Simulation summary

compound & symmetry & system & theory & remark & theoretical direct band gap [eV] & observed \\
\hline
ordered Ge$_{0.25}$Si$_{0.75}$ & #59 & (001) surface plane, film thickness: 16.4 Å, termination: H & WC & - & 0.803 & - \\
MgI$_{2}$ & #156 & atomically thin sheet, 4-layer & PBEsol+D3(BJ) & - & 3.840 & - \\
GaAs & #136 & (100) surface plane, 13.8-Å-thick slab & HSE06 & - & 1.636 & bulk GaAs (zincblende, F-43m): band gap 1.43 eV \\
ZnSe & #59 & (100) surface plane, 4.0-Å-thick slab & HSE03 & - & 3.274 & bulk ZnSe (F-43m): band gap 2.6 eV (0 K) \\
CdS & P42/mnm & - & GW (G₀W₀@r²SCAN) & - & 2.339 & CdS (wurtzite, P63mc): band gap 2.5 eV (bulk) \\
HfSn$_{2}$Se$_{6}$ & #162 & atomically thin sheet, 1L & HSE12s & - & 1.442 & - \\
ScTeI & #156 & atomically thin sheet, 4-layer & vdW-DF3-opt2 & doubtful: the gap is so narrow that the bands may be crossed or inverted & 0.469 & - \\
Ca$_{4}$BiTe$_{2}$Br & #139 & - & HISS+SOC & - & 1.692 & - \\